First-principles data

An In atom (bonded to 5 O; 3.20 Å from the defect) at an O vacancy holding one H (charge +1; as H on metal; the missing O was bonded to 3 In; nearest metals In at 2.0 Å, In at 2.3 Å, In at 2.4 Å, In at 3.1 Å and In at 3.2 Å) in amorphous In-Zn oxide (In:Zn = 2:1) was studied in LAK on r2SCAN geometries (remark: such values missed their lab check, which had only other elements; a learned potential made the glass; the structure isn't a minimum in HSE06), where its quadrupole coupling C_Q of ¹¹⁵In equals 354 MHz.
An In atom (bonded to 6 O; 3.23 Å from the defect) at an O vacancy holding two H (charge +2; as one H on metal and a hydroxyl; the missing O was bonded to 3 In; nearest metals In at 2.0 Å, In at 2.1 Å, In at 2.3 Å, Zn at 3.4 Å and In at 3.6 Å) in amorphous In-Zn-O with In:Zn = 5:1 was studied in HSE06 on r2SCAN geometries (remark: such values missed their lab check, which had only other elements; a learned potential made the glass), where its quadrupole coupling C_Q of ¹¹⁵In equals 110 MHz.
Within DFT-r2SCAN, an In atom (bonded to 6 O at 2.06 to 2.38 Å) in amorphous In-Ga-O with In:Ga = 3:1 (quenched, defect-free, sample ID 7) (remark: such values missed their lab check, which had only other elements; a learned potential made the glass) is found to have a quadrupole coupling C_Q of ¹¹⁵In of -302 MHz and a field-gradient asymmetry η of 0.77.